{"formula": "MoH2Cp2 adsorbed on Si-terminated tetragonal MoSi2(112) precovered with 4.8 I per nm²", "case": "slab area 1.65 × 10⁻¹⁴ cm² per cell", "xc": "rev-vdW-DF2", "remark": "the surface itself rearranges; the layer rearranges into a higher form than its reference, and a lower one may exist", "shortest interfacial Mo–Si bond, adsorbate Mo to surface Si [angstrom]": 2.76, "r_max(Mo–C), adsorbate-internal bonds [angstrom]": 2.34, "largest C-C bond length inside the adsorbate [angstrom]": 1.44, "d_Mo–H of the adsorbed species [angstrom]": 1.70}